First-principles data

At the r2SCAN+rVV10 level, SnIn$_{2}$CaCl$_{6}$ in R3, rhombohedral shows a Bader partial charge averaged over Ca sites of 1.60 e, a Bader partial charge averaged over In sites of 0.80 e, a Bader partial charge averaged over Sn sites of 1.36 e and a Bader partial charge averaged over Cl sites of -0.76 e.

According to r2SCAN+rVV10 shifted to the HSE06 gap, ordered Cs$_{0.5}$K$_{0.5}$TlCl$_{4}$ in I-4, tetragonal has an energy at which direct absorption first reaches 1 per micrometre of 3.80 eV, a theoretical absorption edge offset above E$_{g}$ of 0.01 eV, an energy at which direct absorption first reaches 10 per micrometre of 4.13 eV, an α$_{direct}$ at λ = 589 nm of 0.00 per μm and an ideal solar conversion efficiency of a 0.5 micron thick PV cell without phonon-assisted absorption of 0.3 %.